ordered Mg$_{0.5}$Zn$_{0.5}$Cl$_2$ (No. 12); PBE+D3(BJ); static k value 7.3
InGaSSe (No. 160), isolated sheet, layer count 1; PBE+D4; calculated E$_g$ (direct) 1.373 eV